Computed values

formula	case	theory	remark	result
carbon ad-atom on a single freestanding sheet of 2H-phase MoS2	-	HSE06 hybrid DFT	the same atoms are lower as another defect; such sites, shapes and spins missed their lab check	total magnetic moment (spin only) in charge state +2 0.0 μ_B; d_min(C–S) in charge state +2 1.80 Å; C atom height h relative to the outer atomic plane of the sheet at charge +2 0.31 Å; q_Bader(C), charge state +2 -0.55 e; total magnetic moment (spin only) in charge state +1 1 μ_B; d_min(C–S) in charge state +1 1.77 Å
one Ar atom on defective freestanding ML h-BN (single V_N)	the relaxed defect's two sides differ, and one is called the upper, in its physisorption well on the upper side	rev-vdW-DF2 on r²SCAN+rVV10 geometries	-	total spin magnetic moment 1 μ_B
an O vacancy near the interface of amorphous HfO2 on amorphous InGaZnO4	1.8 Å into the amorphous HfO2 from interface 1, at a site bonded to 3 Hf	HSE06 hybrid DFT	one site in one model	net spin polarization N↑ − N↓ in charge state +2 0.00 μ_B; smallest Hf-Hf interatomic distance across the vacant site (charge state +2) 3.65 Å
V_N defect in the interface region of Si3N4 on Si(001)	site with 3 bonded Si neighbours, 0.5 Å into Si from interface 2	HSE06 hybrid DFT	one site in one model	net spin polarization N↑ − N↓ in charge state -1 0.00 μ_B; smallest Si-Si interatomic distance across the vacant site (charge state -1) 2.35 Å
Si DB (back bonds: 2 Ge, 1 O) near the HfO2/SiO2/Si0.75Ge0.25(001) interface (Si0.75Ge0.25 pseudomorphic to Si)	0.4-Å depth in Si0.75Ge0.25 relative to interface 4, where the lower (001) face of Si0.75Ge0.25 meets SiO2	HSE06 hybrid DFT	one site in one model	net spin polarization N↑ − N↓ in charge state -1 0.00 μ_B; nearest-neighbour distance of the Si atom (Si–O), q = -1 1.689 Å; IAO partial charge on Si (charge state -1) 0.27 e
V_N defect in the interface region of Si2N2O on Si(001)	z = 0.7 Å into a-Si2N2O (z = 0 at interface 2), bonding neighbors: 3 Si	HSE06 hybrid DFT	one site in one model; the defect moves or rebonds away from this site	net spin polarization N↑ − N↓ in charge state 0 1 μ_B; smallest Si-Si interatomic distance across the vacant site (charge state 0) 2.99 Å; peak single-atom spin from Hirshfeld population analysis, on Si, in the 0 charge state 0.42 μ_B
Se_int inside the layer in free-standing Janus WSSe monolayer (2H phase)	-	HSE06 hybrid DFT	the same atoms are lower as another defect; such sites, shapes and spins missed their lab check	total magnetic moment (spin only) in charge state +2 0.0 μ_B; total magnetic moment (spin only) in charge state +1 1 μ_B; total magnetic moment (spin only) in charge state 0 0.0 μ_B
H interstitial near the amorphous HfO2/amorphous In3GaZn2O8 interface	5.6 Å deep in the a-HfO2 layer measured from interface 2, with bonds to 1 Hf and 1 O when charged +1, and to 2 Hf when charged -1	HSE06 hybrid DFT	one site in one model	net spin polarization N↑ − N↓ in charge state +1 0.00 μ_B; nearest-neighbour distance of the H atom (H–O), q = +1 0.982 Å; IAO partial charge on H (charge state +1) 0.37 e